DFT results

1. Ge<sub>3</sub>S<sub>4</sub>Se<sub>4</sub>Si [P1]: SCAN (remark: doubtful: it includes the strain energy of another functional's geometry) alloy formation enthalpy from the P21/c parent compounds SiSSe and GeSSe 0.029 meV atom⁻¹